Computed values

At the DFT-r2SCAN level, Lu2Te3 in No. 70 shows a computed smallest direct gap of 0.933 eV. At the DFT-HSE06 level, a (010)-oriented surface of ScIn2N3 in No. 71 (d_slab = 7.0 Å) shows a computed smallest direct gap of 1.476 eV.